Simulation summary

Q: What does HSE06 on r²SCAN geometries give for an O atom (bonded to 3 In at 2.09 to 2.11 Å) in a-InGaZnO4 (cooling rate 3 K/ps) (non-defective cell, melt-quench realization 8) (remark: such values missed their lab check; a learned potential made the glass)?
A: The ¹⁷O QCC (C_Q) is 3.14 MHz.